Crystal & Space group & Case & Theory & Volume [Å³ per atom] \\
\hline
OsAl2 & I4/mmm & under biaxial strain of -0.8% in the (001) plane & r2SCAN & 13.7 \\